Simulation summary

When beta-Si₃N₄ is calculated with HSE06@PBE, the theoretical band gap is 5.7 eV. When Si3N4 (amorphous) is measured, the band gap is 5.0 eV (approximate value). We ran r²SCAN on a neutral Te vacancy in Cu3TeS3Cl in R3m (32-atom cell) and found that its average nearest-neighbor outward relaxation at the defect site is -0.204 Å and its maximum host-atom displacement is 0.524 Å. When the (001) surface plane of niningerite (MgS) (t_film = 10.4 Å) is calculated with RPBE+D3, the theoretical band gap is 3.1 eV. We ran GGA-PBE on the Ga_As× defect in GaAs in P3m1, No. 156 (Ga-rich environment, 36 atoms per supercell) (remark: doubtful) and found that its formation energy is 1.1 eV. When ThCr2Si2-type BaPd₂As₂ is calculated with SevenNet-l3i5 (machine-learned potential), the mean atomic volume is 22 A^3/atom. We ran PBE+D3(BJ) on the Oᵢ× defect in 1T-TiSe₂ (supercell of 27 atoms) and found that its maximum host-atom displacement is 0.889 Å. We ran PBE+D3(BJ) on a two-dimensional (2D) nanosheet of Mo₂S₃Se in Cm, No. 8 (number of layers: 2) (remark: doubtful) and found that its ionization energy is 5.7 eV. We ran DFT-LDA on a two-dimensional (2D) nanosheet of SnGeS₂Se₂ in C2/m, No. 12 (number of layers: 2) and found that its CBM depth below vacuum is 5.7 eV. We ran revPBE+D3(BJ) on Al₅PSb₂As₂ in Cm, No. 8 (remark: doubtful: it includes the strain energy of another functional's geometry) and found that its formation energy referenced to the Imm2 phases of Al₅PAs₄ and Al₅PSb₄ is 16.59 meV per atom. When the (100) surface plane of tetragonal ZrO₂ (t_film = 5.4 Å) is calculated with GGA-PBE, the surface energy per unit area is 1.6 J/m². As measured, ZrO2 (tetragonal, P42/nmc) has a mean surface energy of 0.9 J/m² (powder, nanostructure, surface enthalpy, nanocrystalline, area from XRD crystallite size, oxide melt solution calorimetry). When the (10-10) surface plane of NiAs-type CrSb (t_film = 13.5 Å) is calculated with DFT-LDA (remark: doubtful), the net spin moment is 1.2 μB per atom. When the (0001) surface of corundum V2O3 in R-3c (4.7 Å film) is calculated with GGA-PBE (remark: doubtful: it includes the strain energy of another functional's geometry), the surface energy per unit area is 1.7 J/m². When Ti substituting for Sc (site 2 of 2) in ScAlO3 in R3 (1 in 8) is calculated with RPBE, the total spin moment per cell is 0.998 μ_B and the largest atomic spin magnetic moment is 0.758 μ_B. We ran vdW-DF-C09 on the (100) surface of SrHfO3 in Pnma (8.7 Å film) and found that its ionization energy is 5.6 eV. When Cd substituting for Mg in MgGa3 in P63/mmc (1 in 6) is calculated with r²SCAN, the substitution energy is 0.8 eV. We ran GGA-PBE on GeHfSiN₄ in Pm, No. 6 (remark: doubtful) and found that its hole conductivity effective mass (directional harmonic mean) is 1.580 m₀. We ran GGA-PBE on Sr4Se3S in Pm-3m and found that its mean atomic volume is 30 A^3/atom. We ran r²SCAN on a two-dimensional (2D) nanosheet of In₃GaSe₄ and found that its theoretical largest energy gap near the Fermi level is 2.129 eV and its theoretical E_gap (HOMO-LUMO) is 2.129 eV. When the O_N defect in TaWCN in Pmm2, No. 25 (12.5% O-doped, at a (001) biaxial strain of -2% (ordered structure's axes)) is calculated with GGA-PBE, the D(E) averaged from about 0.4 eV below to about 0.4 eV above EF is 0.086 states/eV per atom. When the (010) surface plane of SiO₂ in Pna2₁, No. 33 (t_film = 14.1 Å) is calculated with GGA-PBEsol, the surface energy per unit area is 2.0 J/m². Measurements on SiO2 (amorphous) find a mean surface energy of 0.259 J/m² (296 K, heat of solution). When the (110) surface plane of rock salt BaS (t_film = 20.2 Å) is calculated with HSE, the theoretical minimum direct band gap is 2.588 eV. As measured, bulk BaS (NaCl type, Fm-3m) has a smallest direct gap of 3.94 eV (single crystal, 2 K, direct gap at X point). We ran HSE06@PBE on SnHf₂SiO₈ in Immm, No. 71 and found that its theoretical largest energy gap near the Fermi level is 3.946 eV and its theoretical E_gap (HOMO-LUMO) is 3.946 eV. We ran PET-MAD-S 1.6 (machine-learned potential) on Mg2Zn2HF7 in Cm and found that its Voigt–Reuss–Hill shear modulus is 42.78 GPa, its E_Hill is 111.1 GPa, its highest zone-center phonon frequency of the computed cell is 1561 cm^-1, its formation energy referenced to the P-421m phases of MgZnF₄ and MgZnH₄ is -19.75 meV per atom, its VRH Poisson's ratio is 0.299 and its polycrystalline longitudinal sound velocity is 6.134 km/s. We ran GGA-PBE on the (0001) surface plane of hexagonal diamond Sn (H-terminated 7.6 Å slab) and found that its CBM depth below vacuum is 4.4 eV. We ran GGA-PBEsol on the (11-20) surface plane of GaAl₃N₃P in P3m1, No. 156 (t_film = 4.9 Å) and found that its theoretical band gap is 1.3 eV. We ran PBE+D4 on the (11-20) surface plane of HgCdSTe in R3m, No. 160 (t_film = 8.9 Å) (remark: doubtful: it includes the strain energy of another functional's geometry) and found that its surface energy per unit area is 0.3 J/m². We ran PBEsol+D3 on a neutral Si-on-P antisite (site 1 of 3) in a sheet of SiP (36-atom cell, P-rich) (remark: doubtful: it includes the strain energy of another functional's geometry) and found that its formation energy is 2.1 eV. When PtNi₂ in Immm, No. 71 is calculated with GGA-PBEsol, the mean atomic volume is 12 A^3/atom. We ran BLYP on the (11-20) surface plane of CuPt-ordered GaAlAs₂ (t_film = 4.0 Å) and found that its ionization energy is 5.1 eV. When HfWN2 in P-6m2 is calculated with DFT-LDA, the D(E) averaged from about 0.4 eV below to about 0.4 eV above EF is 0.189 states/eV per atom. We ran GGA-PBEsol on Ge₃Si₃N₈ in Pm, No. 6 and found that its theoretical largest energy gap near the Fermi level is 3.293 eV and its theoretical E_gap (HOMO-LUMO) is 3.293 eV. We ran GGA-PBEsol on the Br_Te defect in a sheet of In₂TeSe (1 of 9 replaced) (remark: doubtful) and found that its work function Φ is 3.7 eV.